First-principles data

Pb3Zn2S2Te3 (Imm2) by BEEF-vdW -> formation energy -0.36 eV per atom
Pt₇Ni (Fm3̄m), -2% uniaxial strain along [111] by DFT (PBEsol) -> magnetic moment 0.22 μB per atom
Hf2Ge (I4/mcm), +0.8% biaxial strain in the (110) plane by r2SCAN meta-GGA -> strain normal to the (110) plane -0.488 %
Ir₈Li₃HgGe₄ (I4/mmm) by DFT (PBEsol) -> lowest optical phonon at the zone centre (negative if imaginary) 64.25 cm⁻¹
NaAlSiO4 (I-4), on the lattice of AgAlSiO4 by SevenNet-0+D3(BJ) (machine-learned potential) -> shear modulus (Hill average) 33.32 GPa, Young's modulus (Hill average) 82.95 GPa, elastic constant C11 101.0 GPa, elastic constant C12 19.67 GPa, elastic constant C13 40.26 GPa, elastic constant C33 84.95 GPa; vs measured: unstrained NaAlSiO4 (nepheline, P63): shear modulus 28.2 GPa (natural mineral, Southeast Tuva), Young's modulus 77.4 GPa (natural mineral, Vishnevya Mts)
Co₄PtPd₂Ni₃ (P4mm), at 5 GPa by DFT (PBEsol) -> density of states within about 0.2 eV of the Fermi level 1.288 states/eV per atom, spin polarisation near the Fermi level -69.73 %, largest spin moment on one atom 1.844 μB
ordered Mg₀.₂₅Cd₀.₇₅O (Pmmm), +3% biaxial strain in the (001) plane, other dimensions held by r2SCAN meta-GGA -> theoretical band gap 0.35 eV
TaNbPtCo₃ (R3m) by r2SCAN meta-GGA (remark: doubtful: the cells may be in different spin or electronic states, so their differences needn't come from the stated change) -> formation energy -0.14 eV per atom